| formula | symmetry | theory | volume from machine-learning force field relaxation without DFT refinement [A^3/atom] | MLFF formation energy at the MLFF-optimized geometry [eV per atom] | ΔE_hull from MLFF-only structural relaxation [meV atom⁻¹] |
|---|---|---|---|---|---|
| K2Ba2ZnO4 | Ibam | a learned potential, which relaxed it where DFT didn't | 18.35 | -2.091 | 52 |
| Hf2TiMo | Fm-3m | the learned potential PET-MAD, at its own relaxed structure and not DFT's | 18.71 | 0.025 | 86 |
| Na2HfP2 | P-3m1 | a learned potential, which relaxed it where DFT didn't | 20.74 | -0.726 | 130 |
| BaZn2O3 | Cmc2_1 | a learned potential, which relaxed it where DFT didn't | 14.83 | -2.176 | 13 |
| Ba3SrAl8 | P4mm | a learned potential, which relaxed it where DFT didn't | 27.81 | -0.290 | 20 |
| Lu2ZnO4 | Fd-3m | a learned potential, which relaxed it where DFT didn't | 13.39 | -3.245 | 131 |
| KIrGe | Cmcm | a learned potential, which relaxed it where DFT didn't | 29.05 | -0.237 | 27 |